DFT results

kalicinite (KHCO₃)
functional: DD-r2SCANH
excess of the least direct gap over the band gap by DD-r2SCANH: 0.00 eV

Li₄Rb₂Te₃ (I4/mmm, no. 139)
functional: DD-r2SCANH with spin-orbit coupling
excess of the least direct gap over the band gap by DD-r2SCANH: 0.04 eV

LaK₂ClF₄ (P4/mmm, no. 123)
functional: DD-r2SCANH with spin-orbit coupling
excess of the least direct gap over the band gap by DD-r2SCANH: 0.00 eV

CsAuSe₂O₈ (C2/m, no. 12)
functional: DD-r2SCANH with spin-orbit coupling
excess of the least direct gap over the band gap by DD-r2SCANH: 0.00 eV

Hf₂TeO₆ (P2₁, no. 4)
functional: DD-r2SCANH with spin-orbit coupling
excess of the least direct gap over the band gap by DD-r2SCANH: 0.00 eV

WZnSrBaO₆ (F4̄3m, no. 216)
functional: DD-r2SCANH with spin-orbit coupling
excess of the least direct gap over the band gap by DD-r2SCANH: 0.16 eV

YCs₃F₆ (P1̄, no. 2)
functional: DD-r2SCANH with spin-orbit coupling
excess of the least direct gap over the band gap by DD-r2SCANH: 0.02 eV

arsenolite (As₄O₆) (Fd3̄m, no. 227)
functional: DD-r2SCANH with spin-orbit coupling
excess of the least direct gap over the band gap by DD-r2SCANH: 0.07 eV

Rb(HF)F·H₂O (P2₁, no. 4)
functional: DD-r2SCANH with spin-orbit coupling
excess of the least direct gap over the band gap by DD-r2SCANH: 0.00 eV

CuKP₂S₆ (P1, no. 1)
functional: DD-r2SCANH with spin-orbit coupling
excess of the least direct gap over the band gap by DD-r2SCANH: 0.04 eV

KNO (P1̄, no. 2)
functional: DD-r2SCANH
excess of the least direct gap over the band gap by DD-r2SCANH: 0.00 eV

AuKCl₂ (I4/mcm, no. 140)
functional: DD-r2SCANH with spin-orbit coupling
excess of the least direct gap over the band gap by DD-r2SCANH: 0.79 eV

ZnK₄P₂ (R3̄m, no. 166)
functional: DD-r2SCANH with spin-orbit coupling
excess of the least direct gap over the band gap by DD-r2SCANH: 0.05 eV

LuP₃O₉ (R32, no. 155)
functional: DD-r2SCANH with spin-orbit coupling
excess of the least direct gap over the band gap by DD-r2SCANH: 0.00 eV

AlNaK₂F₆ (Fm3̄m, no. 225)
functional: DD-r2SCANH
excess of the least direct gap over the band gap by DD-r2SCANH: 0.00 eV

Ga₄B₆O₁₅ (R3, no. 146)
functional: DD-r2SCANH with spin-orbit coupling
excess of the least direct gap over the band gap by DD-r2SCANH: 0.28 eV